According to LDA, La3Sn7(100) (Cmmm) (6.8 Å film) has an electron work function of 3.95 eV.